Calculated properties

When an O vacancy neighboring a Cl-on-O substitution ($\mathrm{V_{O}}$–$\mathrm{Cl_{O}}$) in sapphire (Al$_{2}$O$_{3}$) (charge +1, atom: Al with 3 O at 1.79 to 2.10 Å and 1 Cl at 2.19 Å, 1.4 Å from the defect) is calculated with HSE06 ΔSCF on r2SCAN geometries (remark: such values missed their lab check, which had only other elements), the core-level Al 2p binding-energy shift (relative to the perfect crystal) is -0.10 eV.